## tetragonal ThPb₂ [P4/nmm]
r2SCAN+SOC results
calculated energy gap: 0.00 eV

## ZrSn₂PtSe₈, ultrathin sheet, strained +0.75% along both in-plane axes
PBE0@PBE results
calculated energy gap: 1.56 eV

## CaIn2Si2 [P4mm], +1.5% uniaxial strain along [001], other dimensions held
PBE+D4 results
calculated energy gap: 0.00 eV

## VReSe₄, ultrathin sheet
DFT (PBE) results
calculated energy gap: 0.98 eV

## monoclinic ordered Sn₀.₂₅Si₀.₂₅Ge₀.₅ [P2]
DFT (r2SCAN) results
calculated energy gap: 0.00 eV

## Pt3Pd5 [Cmm2], +2% biaxial strain in the (001) plane, other dimensions held
DFT (PBEsol) results
calculated energy gap: 0.00 eV

## trigonal ScGe₂SbTe₅ [P3m1], -1% (0001) biaxial strain
DFT (r2SCAN) results
calculated energy gap: 0.34 eV

## 2H-Si₀.₅Ge₀.₅, -2% uniaxial deformation along [11̄00]
GFN1-xTB (tight binding) results
calculated energy gap: 0.21 eV
expt.: Si0.5Ge0.5 (alloy, amorphous): optical gap 1.45 eV (film, hydrogenated a-Si,Ge:H, about 50 at.% Ge, glow discharge, Tauc plot)